Calculated properties

* bare Si(100), with buckled dimers (p(2×2)), band of the Mo-O stretch of O bonded to Mo and Si (mixed with the skeletal bend at Si bonded to O and three Si; one mode per cell) at the reacting site after the step MoO2Cl2 → MoO2Cl* + Cl*, 1.2 nm² cell: DFT-PBEsol (remark: the product may have lower forms) harmonic wavenumber 609 cm-1
* OH-terminated α-cristobalite SiO$_{2}$(101) with 4.9 single Si-OH groups per nm², band of the O-H stretch of weakly hydrogen-bonded OH bonded to Si (the higher in wavenumber of 2 such; one mode per cell) at the reacting site before the step O-MoCl4* + H2O → O-MoCl3(OH)* + HCl (earlier: MoCl5 binds at O-H and loses Cl as HCl), 1.6 nm² cell: r²SCAN+rVV10 (remark: such values missed their lab check in r2SCAN+rVV10) harmonic wavenumber 3696 cm-1, harmonic wavenumber with D in place of H 2692 cm-1